First-principles data

With r2SCAN+rVV10, we obtain for a neutral Cd vacancy in Mg2Hg2CdSe5 in I-4m2 (Cd-rich) a formation enthalpy of 3.94 eV. Calculations on Rh2O3(II)-type indium oxide with r²SCAN yield a shear elastic modulus of 75 GPa and a Young's modulus E of 198 GPa. In the lab, In2O3 (phase not stated) shows a Young's modulus of 160.03 GPa (film, 298 K, crystallised by plasma bombardment at -800 V bias, on glass, 30 nm indentation depth, nanoindentation).